DFT results

Within r2SCAN, AuF (space group #141) is found to have an electron band mass of 1.50 m₀. Within r2SCAN, Zn2AuLa (space group #38) is found to have an interband part of Im ε(ω) at a photon energy of 3 eV of 10 and an interband part of Im ε(ω) at a photon energy of 5 eV of 6.2. PtNi2La (space group #166) was studied in r2SCAN, where its interband part of Im ε(ω) at a photon energy of 3 eV equals 13 and its interband part of Im ε(ω) at a photon energy of 5 eV equals 7.4. Within r2SCAN + SOC, Rb3Br2Cl (space group Immm) is found to have a valence-band spin splitting Δv of 0.00 meV, an α (VB spin splitting) of 0.00 eV Å, a spin-splitting energy ΔE (CB) of 0.00 meV and a conduction-band spin-splitting coefficient α of 0.00 eV Å.